With DLPNO-CCSD(T)/CBS//B3LYP-D4 plus ωB97M-V/SMD solvation, we obtain for aqueous Si-O scission with F⁻ as the etching species (Si(OSiH3)(OH)2-OSiH3 cluster for SiO2) (1 M etchant, no further explicit water, associative path) (remark: this method missed its lab check; with so few waters the barrier may be far off) a ΔG‡(25 °C, largest rise from reactants or any earlier minimum) of 43.7 kJ mol⁻¹ and a log₁₀(k_TST/s⁻¹) per bond (25 °C, [etchant] = 1 M) of 5.1. With harmonic transition-state theory on r²SCAN+rVV10//rev-vdW-DF2, we obtain for the elementary step CH3CH(CH2)OH* + * → CH3C(CH2)OH* + H* on W(110) (remark: the same calculation in rev-vdW-DF2 missed its lab check on barriers) a log10 of the forward rate constant in s⁻¹ at 200 °C of 12.2, a log10 of the forward rate constant in s⁻¹ at 300 °C of 12.2, a log10 of the forward rate constant in s⁻¹ at 400 °C of 12.2 and a base-10 logarithm of the per-site reverse rate constant in s⁻¹ at 300 °C and unit coverages of 4.0.